First-principles data

r2SCAN ΔSCF on r2SCAN+rVV10 geometries gives a surface Ru atom (bonded to 6 Al and 4 Ru, and to Al of the adsorbate; level with the adsorbate-free surface's top heavy atom) beside reacted AlMe2Cl (split into C2H6Al (on Ru) and Cl (on Al and Ru)) on clean (110)-oriented RuAl surface (coverage 1.00 × 10¹⁴ cm⁻²) (remark: its lab check passed, but had no case like this; other products may be lower) a Ru 3d5/2 CLS relative to the substrate component of -0.03 eV, an initial-state contribution to the Ru 3d5/2 core-level shift relative to the substrate peak of 0.01 eV and a Ru 3d5/2 XPS shift due to final-state effects, measured from the substrate's own peak of -0.04 eV.